| compound | system | method | quadrupole coupling eQVzz/h of ⁶⁹Ga [MHz] | net spin on the atom (in its Voronoi cell) [electrons] |
|---|---|---|---|---|
| wurtzite GaN | calcium–zinc defect pair (Ca_Ga–Zn_Ga), charge -1, spin 1/2, about Cs symmetry, nucleus: Ga with 4 N at 1.92 to 1.94 Å, 1.92 Å from the atom with the most spin, mean of 2 alike | r²SCAN on HSE06 geometries | 9.55 | -0.007 |